Calculated properties

AM05 predicts that NiCuGa [Amm2, No. 38] has a formation energy of -0.1 eV per atom.
HSE06 gives HgZn₇Se₈ [P3m1, No. 156] a calculated energy band gap of 1.4 eV.
SevenNet-l3i5 (machine-learned potential) predicts that RhCuTe4 [P2/m] (+0.8% uniaxial strain along [100]) has an E_strained − E_unstrained of 0.185 meV/atom and a longitudinal stress in uniaxial tension (+) or compression (−) of 0.297 GPa.
mBJ predicts that GaAl₂As₂Sb [I4̄m2, No. 119] has an effective mass of electrons of 0.24 m_0.